Computed values

tetragonal Ag2Al in No. 129 by WC (remark: doubtful) → density of states within about 0.2 eV of the Fermi level 0.302 states/eV per atom
trigonal OSc6Sn2(0001) surface in No. 164, d_slab = 15.3 Å by r²SCAN → density of states within about 0.2 eV of the Fermi level 1.185 states/eV per atom
tetragonal C2OTi6(001) surface in No. 136, d_slab = 18.3 Å by HSE06 → density of states within about 0.2 eV of the Fermi level 0.432 states/eV per atom
tetragonal CuNi5(110) surface in No. 123, d_slab = 3.5 Å by PBEsol → density of states within about 0.2 eV of the Fermi level 1.689 states/eV per atom, largest spin moment on one atom 0.748 μB
orthorhombic AlRu3Sc2(100) surface in No. 65, d_slab = 6.5 Å by r2SCAN+SOC (remark: doubtful) → density of states within about 0.2 eV of the Fermi level 0.932 states/eV per atom
Sc3RuAg2, (110) film, about 9 Å thick (on the ordered crystal's own axes), with Cd for the outermost Ag by HSE12 → density of states within about 0.2 eV of the Fermi level 0.532 states/eV per atom
Ta2Nb5, (0001) film, about 13 Å thick ({111} on the underlying cubic axes), with V for the outermost Ta by PBEsol → density of states within about 0.2 eV of the Fermi level 1.199 states/eV per atom, spin polarisation near the Fermi level 1.81 %, largest spin moment on one atom 0.201 μB
orthorhombic LaNi3Zn2(110) surface in No. 63, d_slab = 12.2 Å by vdW-DF3-opt2 → density of states within about 0.2 eV of the Fermi level 0.665 states/eV per atom
Hf2RhZn, (110) slab, ~9 Å thick by r²SCAN → density of states within about 0.2 eV of the Fermi level 0.705 states/eV per atom
Pt5Cu in C2/m, (110) surface, 10.7 Å film by PBEsol → density of states within about 0.2 eV of the Fermi level 1.326 states/eV per atom
rhombohedral Co2Ni2Pd(10-11) surface in No. 166, d_slab = 6.6 Å by TM → density of states within about 0.2 eV of the Fermi level 1.321 states/eV per atom, spin polarisation near the Fermi level -72.74 %, largest spin moment on one atom 1.938 μB
CrLiSe2, (11-20) slab, approximately 7 Å thick, {110} in cubic notation, with sodium replacing the outermost lithium by EV93 → density of states within about 0.2 eV of the Fermi level 0.339 states/eV per atom, spin polarisation near the Fermi level 100 %, largest spin moment on one atom 3.077 μB
rhombohedral CGeSi3 in No. 166 by r²SCAN → density of states within about 0.2 eV of the Fermi level 0.045 states/eV per atom
Cr2W, (10-10) slab, approximately 8 Å thick, with V on the outermost Cr sites by HISS → density of states within about 0.2 eV of the Fermi level 0.591 states/eV per atom
monoclinic Se2SnTe2Ti in No. 10 by r2SCAN+D3(BJ) → density of states within about 0.2 eV of the Fermi level 0.322 states/eV per atom
HfSbY, (100) slab, with a thickness of about 8 Å, orientation given in the ordered crystal's own axes by PBEsol+U+SOC → density of states within about 0.2 eV of the Fermi level 1.200 states/eV per atom
tetragonal Cu8P(100) surface in No. 139, d_slab = 7.6 Å by r2SCAN+D3(BJ) → density of states within about 0.2 eV of the Fermi level 0.221 states/eV per atom
tetragonal O6Ru2Zn(001) surface in No. 136, d_slab = 9.1 Å by HSE06 → density of states within about 0.2 eV of the Fermi level 0.094 states/eV per atom
AlW2, (11-20) slab, approx. thickness: 13 Å, orientation: {110} (parent cubic basis) by WC → density of states within about 0.2 eV of the Fermi level 0.649 states/eV per atom
tetragonal Cu2GaHf2(101) surface in No. 127, d_slab = 13.2 Å by r²SCAN → density of states within about 0.2 eV of the Fermi level 0.612 states/eV per atom
tetragonal Ga4SrY(100) surface in No. 119, d_slab = 8.4 Å by mBEEF → density of states within about 0.2 eV of the Fermi level 0.542 states/eV per atom
InGa2BAs4 in R3m by r2SCAN+D3(BJ) → density of states within about 0.2 eV of the Fermi level 0.030 states/eV per atom
WCr in P4/nmm by LDA → density of states within about 0.2 eV of the Fermi level 0.676 states/eV per atom, mean Fermi velocity 3.748 10⁵ m/s
CrIr2Rh in I-4m2, (100) surface, 7.5 Å film by MS0 → density of states within about 0.2 eV of the Fermi level 1.169 states/eV per atom, spin polarisation near the Fermi level 25.45 %, largest spin moment on one atom 3.403 μB